DFT results

When Nb_Hf in m-HfO₂ (charge -1, spin 1, about C1 symmetry, nucleus: Hf with 7 O at 2.04 to 2.27 Å, 3.41 Å from the atom with the most spin, mean of 2 alike) is calculated with r2SCAN on HSE06 geometries (remark: hardly checked against measurements for such a metal; the isotropic part lacks core polarization), the isotropic ¹⁷⁷Hf hyperfine coupling a is 5.21 MHz and the axial ¹⁷⁷Hf hyperfine coupling b (A∥ = a + 2b) is -0.14 MHz.